Simulation summary

According to HISS, Os on Ge's site in rutile GeO2 in P42/mnm (net spin 3 μB at charge +1 and 2 μB at charge 0) (remark: the spin is unsure; such values missed their lab check) has a photoluminescence linewidth at 0 K for recombination of a conduction-band electron with the defect in charge state +1 of 0.57 eV and a spectral width of the emission at T = 0 K (h⁺ capture, initial q = 0) of 0.56 eV.
At the DD-r2SCAN level, the vacancy–vacancy complex (V_{Ge}–V_{Ge}) in zincblende SiGe (chemically ordered alloy, total spin moment of 0 μ_B in the 0 charge state and 1 μ_B in the -1 charge state) (remark: the same atoms are lower as another defect; the spin is unsure; may be a broken-symmetry spin state; such values missed their lab check) shows a photoluminescence linewidth at 0 K for recombination of a conduction-band electron with the defect in charge state 0 of 0.12 eV and a spectral width of the emission at T = 0 K (h⁺ capture, initial q = -1) of 0.09 eV.
At the DD-r2SCAN level, a substitutional titanium impurity at the lanthanum site (Ti_{La}) in A-La2O3 (M_tot = 1 μ_B at q = 0, M_tot = 0 μ_B at q = -1, metastable state at q = -1) (remark: a lower electronic state was found; the host also self-traps holes; such values missed their lab check) shows a spectral width of the emission at T = 0 K (h⁺ capture, initial q = -1) of 0.50 eV.
At the HSE06 hybrid DFT level, the hydrogen–sulfur complex (H_{i}–S_{C}) in cubic diamond (C) (N↑ − N↓ equivalent to 1 μB at q = 0 and 0 μB at q = -1) (remark: such values missed their lab check) shows a spectral width of the emission at T = 0 K (h⁺ capture, initial q = -1) of 0.35 eV.
At the HISS level, a substitutional osmium impurity at the titanium site (Os_{Ti}) in rutile TiO2 in P42/mnm, tetragonal (N↑ − N↓ equivalent to 3 μB at q = +1 and 2 μB at q = 0) (remark: depends on the cell's size; the host also self-traps holes; such values missed their lab check) shows a spectral width of the emission at T = 0 K (h⁺ capture, initial q = 0) of 0.60 eV.
At the HISS level, the hydrogen–vacancy complex (H_{i}–V_{O}) in ZrHfO4 in Pc, monoclinic (2Hf+1Zr-coordinated O site (mean 2.11 Å), net spin polarization 0 μB in the +3 charge state and 1 μB in the +2 charge state) (remark: one charge is never the lowest (negative U); the pair isn't bound at some charges; the host also self-traps holes; such values missed their lab check) shows a spectral width of the emission at T = 0 K (h⁺ capture, initial q = +2) of 0.52 eV.
According to HISS, a substitutional fluorine impurity at the oxygen site (F_{O}) in C-type Y2O3 (M_tot = 1 μ_B at q = 0, M_tot = 0 μ_B at q = -1, metastable state at q = -1) (remark: a lower electronic state was found; the host also self-traps holes; such values missed their lab check) has a spectral width of the emission at T = 0 K (h⁺ capture, initial q = -1) of 0.51 eV.
According to HSE06 hybrid DFT, S on As's site next to a vacancy of Ga in zinc-blende GaAs in F-43m (net spin 1 μB at charge -1 and 0 μB at charge -2) (remark: such values missed their lab check) has a photoluminescence linewidth at 0 K for recombination of a conduction-band electron with the defect in charge state -1 of 0.12 eV and a spectral width of the emission at T = 0 K (h⁺ capture, initial q = -2) of 0.10 eV.
According to r2SCAN meta-GGA, the vacancy–hafnium complex (V_{Ga}–Hf_{In}) in ZnGaInO4 in P2/m, monoclinic (cation-ordered structure, In site coordinated by 6 O, average distance 2.19 Å, total magnetic moment 1 μB for q = -1 and 0 μB for q = -2) (remark: such values missed their lab check) has a photoluminescence linewidth at 0 K for recombination of a conduction-band electron with the defect in charge state -1 of 0.36 eV.
According to HSE06 hybrid DFT, B on Si's site next to S on Si's site in diamond cubic Si in Fd-3m (net spin 0 μB at charge +1 and 1 μB at charge 0) (remark: such values missed their lab check) has a photoluminescence linewidth at 0 K for recombination of a conduction-band electron with the defect in charge state +1 of 0.07 eV and a spectral width of the emission at T = 0 K (h⁺ capture, initial q = 0) of 0.09 eV.
At the DD-r2SCAN level, the vacancy–aluminum complex (V_{Si}–Al_{Si}) in 4H-SiC (at the h site of Si and the k site of Si, spin moment 3 μB in charge state -2 and 2 μB in charge state -3) (remark: the spin is unsure; the pair isn't bound at some charges; such values missed their lab check) shows a spectral width of the emission at T = 0 K (h⁺ capture, initial q = -3) of 0.39 eV.